Computed values

## EuPdIn2 (#63)
r²SCAN+U results
average europium spin moment with its induced spin polarisation included: 7.18 μ_B

## OsHCl6 (#2)
r²SCAN+rVV10 results
average osmium spin moment with its induced spin polarisation included: 3 μ_B